Calculations on CuAu-ordered Ga2SbAs (P-4m2) (+0.8% biaxial strain in the (110) plane) with SCAN yield an elastic strain energy of 1.329 meV/atom and a mean in-plane normal stress in the tension-positive convention of 0.901 GPa. Calculations on LiCuO (#139) (shear strain of +2.25% between the [110] and [001] directions) with PET-OMAD-S+D3(BJ) (machine-learned potential) yield an elastic strain energy of 0.368 meV/atom and a τ of 0.511 GPa. With DFT-LDA, we obtain for orthorhombic germanium selenide (biaxial ε∥ = +1%, (100) plane) an elastic strain energy of 1.452 meV/atom and a mean in-plane normal stress in the tension-positive convention of 1.108 GPa. Calculations on Pb2SnHfO6 (R3m) (-1.5% uniaxial strain along [11-20]) with GGA-PBE yield an elastic strain energy of 2.006 meV/atom and a σ_uniaxial (tensile > 0) of -2.806 GPa. With PET-OMat-S (machine-learned potential), we obtain for a sheet of HfTiS2Se2 (+6% biaxial strain in its plane) an elastic strain energy of 62.20 meV/atom and a mean in-plane 2D stress (positive = tensile) of 3.894 N/m. With PET-MAD-S 1.6 (machine-learned potential), we obtain for Ba2ZrTiO6 (#123) (under uniaxial strain of +2% in the [110] direction) an elastic strain energy of 4.299 meV/atom and a σ_uniaxial (tensile > 0) of 4.862 GPa. Calculations on ordered Ga0.875Al0.125P (#156) (biaxial ε∥ = -2%, (0001) plane) with PET-MAD-S 1.6+D3(BJ) (machine-learned potential) yield an elastic strain energy of 10.32 meV/atom and a mean in-plane normal stress in the tension-positive convention of -4.286 GPa. With MACE-MPA-0 (machine-learned potential), we obtain for Na2HCl (R-3m) (-0.8% biaxial strain in the (0001) plane) an elastic strain energy of 0.430 meV/atom and a mean in-plane normal stress in the tension-positive convention of -0.476 GPa. Calculations on HfTiSi4 (Amm2) (-3.6% biaxial strain in the (010) plane) with MACE-MPA-0 (machine-learned potential) yield an elastic strain energy of 38.51 meV/atom and a mean in-plane normal stress in the tension-positive convention of -11.27 GPa. With MACE-MPA-0 (machine-learned potential), we obtain for LaYNb2O8 (#5) (-1.5% strain along [010], no Poisson relaxation) an elastic strain energy of 1.718 meV/atom and a σ_uniaxial (tensile > 0) of -2.760 GPa. Calculations on Cs2Sn2Br3I3 (#65) (-1.5% strain along [100], no Poisson relaxation) with SevenNet-l3i5+D3(BJ) (machine-learned potential) yield an elastic strain energy of 1.327 meV/atom and a σ_uniaxial (tensile > 0) of -0.688 GPa. With PET-MAD-S 1.6 (machine-learned potential), we obtain for PtNi3Si4 (Pmc21) (+3% biaxial strain in the (001) plane, other dimensions held) an elastic strain energy of 22.97 meV/atom and a mean in-plane normal stress in the tension-positive convention of 8.952 GPa. Calculations on an ultrathin sheet of gallium selenide (uniaxially strained by +1.5% along a shortest lattice vector, transverse dimensions unchanged) with PET-OMAD-S (machine-learned potential) yield an elastic strain energy of 1.407 meV/atom and an in-plane uniaxial stress (+ tensile, − compressive) of 0.982 N/m. Calculations on ZrMoP (#189) (biaxial ε∥ = -0.8%, (0001) plane) with GGA-PBE (remark: doubtful: it includes the strain energy of another functional's geometry) yield an elastic strain energy of 8.965 meV/atom. With MACE-MPA-0 (machine-learned potential), we obtain for Bi2FeAlO6 (#146) (under uniaxial strain of -0.5% in the [0001] direction) (remark: not the ground state) an elastic strain energy of 0.150 meV/atom and a σ_uniaxial (tensile > 0) of -0.784 GPa. With MACE-MPA-0 (machine-learned potential), we obtain for CsBa2PI2 (P-6m2) (+3.38% shear strain between [0001] and [11-20]) an elastic strain energy of 1.376 meV/atom and a τ of 0.324 GPa.